First-principles data

wurtzite BeO (No. 186), substitutional Ga impurity at the Be site (Ga_Be), charge +1 by r²SCAN → Ga-O bond length (3 nearest O atoms) 1.81 Å, force constant k of the Ga–O stretch (3 nearest O atoms) 17.4 eV/Å², interatomic distance r(Ga–O) to the 4th closest O atom 1.82 Å, spring constant along the line from gallium to the 4th closest oxygen atom 15.8 eV/Å²
In(CH3COCHCOCH3)3 in solid form, molecular crystal, space group P21/c, 4 formula units per primitive cell, hypothetical packing copied from the Cr analogue by r2SCAN+rVV10//rev-vdW-DF2 (remark: the same calculation in rev-vdW-DF2 missed its lab check on differences between like compounds; melting and decomposition are ignored; a very soft mode may overstate the entropy and pressure) → log₁₀[p_vap(25 °C)/Pa] -4.2, log₁₀[p_vap(50 °C)/Pa] -2.3, log₁₀[p_vap(100 °C)/Pa] 0.8, log₁₀[p_vap(150 °C)/Pa] 3.1, sublimation point at 1 Torr 400 K
dimethylaluminum chloride on Ge(100)(2×1) with one Cl on every dimer atom, coverage 0.78 per nm², intact by r2SCAN+rVV10 (remark: at best metastable, as a reacted form is lower in r2SCAN+rVV10) → adsorption-induced deformation energy of the surface 0.42 eV, deformation energy of the adsorbate 0.21 eV, adsorbate-surface interaction energy E_int at the adsorbed geometry -1.20 eV, non-local van der Waals contribution to the adsorption energy -0.46 eV
Ir (No. 225), O substituting for Ir in an off-center position by LAK + defect scattering theory → residual resistivity per atomic percent in the dilute limit 5.39 μΩ cm per at.%
the reaction MoH2Cp2* → MoH2(Cp)* + (Cp)* on Mo(110) precovered with 1.1 (Cp) per nm², 1.75 nm² cell by harmonic transition-state theory on rev-vdW-DF2 (remark: this method missed its lab check on clean surfaces' barriers; the barrier may be far too high, as the path may not begin at the reactant's lowest pose; may be too fast, as any rise to the separated fragments isn't counted) → log10 γ (reaction probability per gas-phase collision with the surface, no blocking by the layer, 300 °C) 0.0
beta-Si3N4 (P63/m), Sb on Si's site, charge +1, no free-carrier scattering, 1e20 defects/cm³, averaged over directions by r2SCAN + T-matrix and Boltzmann transport (remark: this method missed its lab check on dopants that give free carriers; the defect's scattering is probably a little low; may not be converged in the phonon mesh; this method makes the pure crystal's conductivity far too high) → lattice thermal conductivity κ_L at 200 K 95.7 W/m·K, lattice thermal conductivity κ_L at 400 K 58.0 W/m·K, lattice thermal conductivity κ_L at 600 K 42.8 W/m·K
m-phase ZrO2 (P21/c) containing yttrium at 6.25% and tantalum at 6.25% of all cations, clamped to the polar phase's (001) plane at 0% biaxial strain, in its own lowest orientation, one quasi-random Zr28Y2Ta2O64 cell by LDA (remark: not checked against measurements) → mean static dielectric constant at fixed strain 19.7, clamped out-of-plane static dielectric constant with the long axis normal to the film and the 2-fold axis in-plane 16.2, ε_∞ (mean) 5.32, minimum principal static dielectric constant (clamped, constant strain) 16.0, intermediate principal static κ at fixed strain 21.0, maximum principal static dielectric constant, strain-clamped 22.2
SiO2(101) (α-cristobalite, single SiOH: 4.9 nm⁻²), intact adsorbed HF, coverage 0.61 per nm² by r2SCAN on r2SCAN+rVV10 geometries → ΔE_vac (adsorbate-covered minus adsorbate-free surface) 0.06 eV
the gas-phase reaction MoOCl4 + Si(OOH)(OSiH3)3 → MoO(OOSi(OSiH3)3)Cl3 + HCl, second reactant: a molecular model of a hydroperoxide; surface modeled: silica by ωB97X-D3(BJ) → length of the reacting Mo–Cl bond in the first reactant 2.27 Å, MBO of the reacting Mo–Cl bond in reactant 1 1.09, Hirshfeld charge of Mo in the first reactant 0.82 e, r(H-O) for the reacting bond of reactant 2 0.97 Å, Mayer's bond order for the reacting hydrogen-oxygen bond in the second-listed reactant 0.96
4H-SiC (No. 186), substitutional Zr impurity at the Si site (Zr_Si), 4H polytype, quasi-cubic (k) Si site, neutral, 1e20 defects/cm³, averaged over directions by PBEsol (partly with r2SCAN force constants) + T-matrix and Boltzmann transport (remark: the same calculation in r2SCAN missed its lab check; from a small supercell, whose images affect the defect strongly) → lattice thermal conductivity at 300 K with a boundary scattering length of 20 nm 25.0 W/m·K, lattice thermal conductivity at 300 K with a boundary scattering length of 100 nm 51.9 W/m·K, lattice thermal conductivity at 300 K with a boundary scattering length of 1000 nm 82.5 W/m·K
hydrogen interstitial (H_i) in the vicinity of the Si(001)–SiO2 interface (structural model 2), 0.1 Å into the Si from interface 2, bonded to 2 Si at charge +1, bonded to 1 Si at charge -1 by TASK (remark: one site in one model; the same calculation in HSE06 missed its lab check) → disproportionation energy U_eff for 2 D^q → D^(q+1) + D^(q−1), q = 0 0.67 eV
Cp_ad → CHCHCHCHCH_ad reaction on the (0001) face of Co by RPBE//rev-vdW-DF2 (remark: not checked against measurements) → energy of reaction with all species adsorbed separately 0.47 eV
amorphous InGaZnO4 (a-InGaZnO4), In atom (with a share of the trapped electrons; neighbours O at 2.09, 2.13, 2.18 and 2.42 Å; nearest metal Zn at 2.67 Å; 1.81 Å from the defect) at an O vacancy (charge 0; the missing O was bonded to 2 In, 1 Ga and 1 Zn; nearest metals In at 1.8 Å, Zn at 1.9 Å, Ga at 2.2 Å, In at 2.7 Å and Zn at 3.2 Å) by r²SCAN (remark: such values missed their lab check, which had only other elements; a learned potential made the glass) → ¹¹⁵In C_Q -250 MHz, quadrupole asymmetry parameter η 0.29
3-layer WSe2 nanosheet with AbA CaC AbA interlayer registry, sites lettered from the bottom, anions in capitals, in an applied vertical field D/ε0, positive upward, atoms held fixed, steps are vacuum above minus below, without the applied field's own drop by LDA (remark: not checked against measurements) → Δφ (D/ε_0 = -2 V/nm) -3372.5 mV, Δφ (D/ε_0 = -1 V/nm) -1686.3 mV, Δφ (D/ε_0 = -0.4 V/nm) -674.5 mV, Δφ (D/ε_0 = 0 V/nm) 0.0 mV, Δφ (D/ε_0 = 0.4 V/nm) 674.5 mV, Δφ (D/ε_0 = 1 V/nm) 1686.3 mV
substrate-free HfO2 film with a thickness of 6 cation layers, cut parallel to the (100) plane of the polar Pca21 crystal, polar axis c, 1×2 cell, bare, doped with 1 Al for Hf and 1 interstitial H per 51 Å² cell, dopants in the middle layers by one-shot HSE06 on r2SCAN+rVV10 orbitals and geometries (remark: not checked against measurements; the doped film is only metastable; the k-mesh can miss a band edge) → ionisation potential referenced to the higher of the two faces' vacuum levels 8.45 eV, E_vac − E_VBM at the surface with the lower E_vac 8.36 eV, E_vac − E_CBM at the surface with the higher vacuum level 2.89 eV, EA (lower-vacuum-level face) 2.80 eV, computed electronic band gap (counting any surface states) 5.56 eV
pre-reaction complex of the gas-phase ligand exchange Al(CH3)2Cl + AlH3 → AlH(CH3)2 + AlH2Cl, singlet by r2SCAN-D4//ωB97X-D3(BJ) (remark: not checked against measurements) → ΔH(298 K) relative to separated reactants -118.9 kJ mol⁻¹